compound; space group; case; method; WF [eV]
fluorite-type PtAl2; Fm-3m; (110) surface, 4.2 Å film; DFT (PBE); 4.52
AgSe; -; (110) film, about 10 Å thick; DFT (PBEsol); 5.88